When HfNi3(100) surface (#139) (treated as non-magnetic) is calculated with r2SCAN meta-GGA, the work function is 4.28 eV. When GeP3W4 (#6) is calculated with SCAN, the volume is 14.7 Å³/atom. We ran r2SCAN meta-GGA on LiGaWTeO8 (P2) and found that its volume is 10.6 Å³/atom. We ran vdW-DF3-opt2 on OsS36W17 (#38) and found that its net magnetic moment is 0.00 μB/atom. We ran r2SCAN meta-GGA on AlAuMg (#216) and found that its shear modulus is 29 GPa and its Young's modulus is 78 GPa. When CaScHf2ON3 (P4/nmm) is calculated with DFT (PBEsol), the volume is 11.7 Å³/atom. We ran r2SCAN meta-GGA on HfZrO4 (P21/c) and found that its shear modulus is 101 GPa and its Young's modulus is 262 GPa. We ran r2SCAN meta-GGA on AlCd2Pt5Si7 (#35) and found that its density is 9.41 g/cm³, its energy above competing phases is 42 meV/atom, its cohesive energy is 4.95 eV/atom and its states at Fermi level is 0.25 per eV per atom. We ran r²SCAN+rVV10 on Ba4BiLiTe3 (#57) and found that its volume is 40.1 Å³/atom. We ran HSE06 hybrid DFT on Ge3K2Sr14Te9 (#146) and found that its calculated band gap is 1.62 eV. When the (001) surface of K2TlIn3O6 (C2/m) is calculated with r2SCAN meta-GGA, the surface energy is 0.32 J/m2. When Cs2H6KY (#225) is calculated with PBE0, the formation energy is -0.36 eV/atom.